Computed values

## Ti4Mn4Co4Sn3Ge (P-43m, #215)
MACE-MPA-0 (machine-learned potential) results
transverse wave speed c_T in a polycrystalline solid: 3.003 km/s
θ_D^el: 414.1 K

## HfZr3Fe4Cu2 (P1, #1)
PET-OMat-S (machine-learned potential) results
transverse wave speed c_T in a polycrystalline solid: 2.193 km/s
θ_D^el: 294.6 K

## HfSc5Rh4In6 (Amm2, #38)
PET-OMat-S (machine-learned potential) results
transverse wave speed c_T in a polycrystalline solid: 2.380 km/s
θ_D^el: 290.9 K

## ZnCu3O4 (Pm-3m, #221)
vdW-DF-C09 results
transverse wave speed c_T in a polycrystalline solid: 2.906 km/s
θ_D^el: 463.4 K